Calculated properties

Q: What does r²SCAN give for Ag2MgSiS4 in I-42m, no. 121?
A: The one-dimensional r.m.s. amplitude of vibration of silver atoms at 0 K is 0.056 Å, the one-dimensional r.m.s. amplitude of vibration of magnesium atoms at 0 K is 0.063 Å, the one-dimensional r.m.s. amplitude of vibration of silicon atoms at 0 K is 0.049 Å and the one-dimensional r.m.s. amplitude of vibration of sulfur atoms at 0 K is 0.054 Å.

Q: What does r²SCAN give for BiRuS in P21/c, no. 14?
A: The one-dimensional r.m.s. amplitude of vibration of bismuth atoms at 0 K is 0.029 Å, the one-dimensional r.m.s. amplitude of vibration of ruthenium atoms at 0 K is 0.031 Å and the one-dimensional r.m.s. amplitude of vibration of sulfur atoms at 0 K is 0.044 Å.

Task: estimate the r²SCAN result for Cu2In2TeS3 in C2, no. 5.
Answer: one-dimensional r.m.s. amplitude of vibration of copper atoms at 0 K 0.055 Å, one-dimensional r.m.s. amplitude of vibration of indium atoms at 0 K 0.042 Å, one-dimensional r.m.s. amplitude of vibration of tellurium atoms at 0 K 0.039 Å and one-dimensional r.m.s. amplitude of vibration of sulfur atoms at 0 K 0.051 Å

Q: What does r²SCAN+rVV10 give for Ba2GeP2 in P21/c, no. 14?
A: The one-dimensional r.m.s. amplitude of vibration of barium atoms at 0 K is 0.040 Å, the one-dimensional r.m.s. amplitude of vibration of germanium atoms at 0 K is 0.044 Å and the one-dimensional r.m.s. amplitude of vibration of phosphorus atoms at 0 K is 0.055 Å.

Q: What does r²SCAN give for BaLa2PdO5 in P4/mbm, no. 127?
A: The one-dimensional r.m.s. amplitude of vibration of barium atoms at 0 K is 0.041 Å, the one-dimensional r.m.s. amplitude of vibration of lanthanum atoms at 0 K is 0.032 Å, the one-dimensional r.m.s. amplitude of vibration of palladium atoms at 0 K is 0.032 Å and the one-dimensional r.m.s. amplitude of vibration of oxygen atoms at 0 K is 0.063 Å.

Q: What does r²SCAN give for La3FeSiS7 in P63, no. 173?
A: The one-dimensional r.m.s. amplitude of vibration of lanthanum atoms at 0 K is 0.037 Å, the one-dimensional r.m.s. amplitude of vibration of iron atoms at 0 K is 0.061 Å, the one-dimensional r.m.s. amplitude of vibration of silicon atoms at 0 K is 0.048 Å and the one-dimensional r.m.s. amplitude of vibration of sulfur atoms at 0 K is 0.053 Å.

Task: estimate the r²SCAN result for Ca4Bi6O13 in Amm2, no. 38.
Answer: one-dimensional r.m.s. amplitude of vibration of calcium atoms at 0 K 0.048 Å, one-dimensional r.m.s. amplitude of vibration of bismuth atoms at 0 K 0.032 Å and one-dimensional r.m.s. amplitude of vibration of oxygen atoms at 0 K 0.063 Å

Task: estimate the r²SCAN+U result for Co2O(PO4) in I41/amd, no. 141.
Answer: one-dimensional r.m.s. amplitude of vibration of cobalt atoms at 0 K 0.039 Å, one-dimensional r.m.s. amplitude of vibration of phosphorus atoms at 0 K 0.038 Å and one-dimensional r.m.s. amplitude of vibration of oxygen atoms at 0 K 0.059 Å